DFT results

## bare Mo(110), reaction BuSH → C4H9S* + H* (BuSH = butanethiol), 1.12 nm² cell, gas at 10 Pa
transition-state theory on rev-vdW-DF2//r²SCAN+rVV10 results
remark: this method missed its lab check on sticking probabilities; with estimated vibrations
Arrhenius activation energy of the surface reaction starting from the adsorbed state at 250 °C: 0.13 eV
log10 of the first-order rate constant for reaction of the adsorbed species, in s⁻¹, at 250 °C: 11.1
log10 of the rate constant of the reverse reaction in s⁻¹ at 250 °C: -4.7
log10 γ (γ = reaction probability per collision) at 250 °C: 0.0

## gas-phase reaction Ga(NEtMe) → GaH + MeN=CHMe
ωB97M(2)//PBE0-D3(BJ) results
remark: not checked against measurements
reaction enthalpy change, ΔH_rxn (298 K): 159.8 kJ mol⁻¹

## Σ33 [1-10](441) symmetrical tilt grain boundary in face-centered cubic silver
PBEsol results
remark: not checked against measurements; a lower structure may exist; may depend on the cell's size
separation energy: 1.81 J/m2

## Ru(0001) (clean surface), reaction Hf(MeCp)2Me(OMe) → Hf(MeCp)2(OMe)* + Me* (Hf(MeCp)2Me(OMe) = methoxo(methyl)bis(methylcyclopentadienyl)hafnium) at a full inhibitor layer of trimethoxy(propyl)silane (bound by Si(nPr)(OMe)3 → SiC6H15O3* + ½ H2; 1.9 per nm²), 1.57 nm² cell
r²SCAN+rVV10 results
remark: not checked against measurements; a product has no bond to the surface, and might desorb
E(adsorbed products) − E(separated reactants): 0.24 eV

## isolated neutral Si–Sr atom pair, lowest electronic state found, classical scattering by the repulsive part of the potential, by centre-of-mass energy
scalar-relativistic ωB97M-V results
remark: not checked against measurements
σMT(E = 100 eV): 3.99 Å²
σMT(E = 300 eV): 2.26 Å²
σMT(E = 1000 eV): 1.07 Å²
σMT(E = 3000 eV): 0.498 Å²

## NTa (P-6m2), one O atom captured by the Ta monovacancy
PBEsol on rescaled r²SCAN geometries results
remark: not checked against measurements
log10 of the vacancy concentration per host atom required to trap 50% of the O at 100 °C: -17.7
log10 of the vacancy concentration per host atom required to trap 50% of the O at 400 °C: -10.2
log10 of the vacancy concentration per host atom required to trap 50% of the O at 800 °C: -6.8

## gaseous BiH3
PBE0-D3(BJ) results
μ: 1.04 D
HOMO energy level: -7.70 eV
calculated HOMO/LUMO gap, ΔEH-L: 7.14 eV
ZPE: 46.7 kJ mol⁻¹
standard-state entropy at 298 K: 241 J/(mol K)
harmonic vibrational frequency of the most intense IR band: 1839 cm^-1

## elementary step CH₃CH₂CH₂* + * → CH₃CHCH₂* + H* on Al₃Ti(110) with Al termination
rev-vdW-DF2 results
remark: not checked against measurements
surface reaction energy ΔE, each adsorbate in its own cell: 0.52 eV

## bare NiSi(010), in the setting Pnma, whose b is the shortest axis, Cl atom (bonded to Mo) of intact adsorbed MoCl5, coverage 0.89 per nm²
r²SCAN on r²SCAN+rVV10 geometries results
remark: the thin slab distorts; the surface is metastable, as it has a lower form; partly dissociated, with a bond stretched by over 18%; at best metastable, as a reacted form is lower; a charge-transfer final state, so the main line may lie higher
Bader charge on Cl in the core-hole state, including the charge of the hole: 0.02 e
screening electrons gained by the adsorbate with the core hole (Bader count, which overstates charge transfer): 0.86

## formation of HfH₃⁺ by gas-phase elimination of atomic Cl from the rearranged molecular ion HfH₃Cl⁺
ωB97M-V//ωB97X-D3(BJ) results
remark: not checked against measurements
dissociation energy (T = 0 K): 3.86 eV

## near-interface Si dangling bond with Si-Ge, Si-O and Si-Si back bonds in the stack of SiO₂ on Si₀.₅Ge₀.₅(001) biaxially strained to match Si, 0.7 Å into the Si0.5Ge0.5 from interface 2, total charge +1, reaction: among the atoms of Si-H + H on an anion, a step that breaks O-H and forms H-H
r2SCAN results
remark: one path at one site in one model; the same calculation in HSE06 missed its lab check
reaction energy, ΔE: 0.06 eV

## interstitial B at the metastable form of the coincidence interface of Al-terminated θ-CuAl2(001) with Ta-terminated WC-type TaN(0001), one solute atom per 1.08 nm², matched at 3:15 surface cells, rotated by 15°, TaN strained by 0.1% and -3.7%
r2SCAN results
remark: not checked against measurements; an idealized interface, with no sites tried inside the TaN; the clean interface may be only metastable; the fracture surfaces are metastable; the host has moments that may be an artifact; the conductor would break within itself first
energy to move a solute from an interstitial site in bulk CuAl₂ to the TaN fracture surface (negative if bound): -0.96 eV

## HfZrO4 (P21), Zn on Hf's site, an ordered alloy
r2SCAN results
remark: this charge state isn't settled
r_min(Zn–O), charge state q = +1: 1.97 Å
Zn off-site displacement, q = +1: 0.42 Å

## non-crystalline AlN, reaction Al-N + H2O → Al-OH + H-N of one molecule with one Al-N bond, at one 1.83 Å bond picked as typical, with the attacked Al bonded to 4 N, and the leaving N to 4 Al at angles of 104°, 108° and 114° to the bond
r²SCAN+rVV10 results
remark: this method missed its lab check on reaction energies; a learned potential made the glass; other bonds change too; the search is unsure in glasses with a metal; the molecule falls apart with no barrier; the attacked bond doesn't fully break
reaction energy relative to the gas-phase molecule and the pristine glass (negative = exothermic): 1.86 eV

## monoclinic HfO₂, substitutional Na on the Hf site, net spin 1 μB at charge -2 and 0 μB at charge -3
HSE06 results
remark: one charge is never the lowest (negative U); the host also self-traps holes; such energies were too low in their lab check
vertical valence-band-to-defect transition energy, initial charge -2: 3.06 eV

## gas-phase reaction RuO4 + Si(NH2)4 → RuO3(NHSi(NH2)3)(OH), second reactant: a molecular model of an amino group; surface modeled: silicon nitride
ωB97X-D3(BJ) results
remark: a species has a lower, rearranged form
298 K reaction entropy at 1 bar: -135.0 J/(mol K)
ΣZPE(products) − ΣZPE(reactants): 2.6 kJ mol⁻¹